Calculated properties

KIO₂Cl₂ (Cmcm, no. 63); r2SCAN+rVV10; distance to the convex hull 56 meV per atom; atomization energy per atom 2.70 eV/atom; calculated density 2.96 g cm⁻³; formation energy per atom including spin-orbit coupling -0.912 eV/atom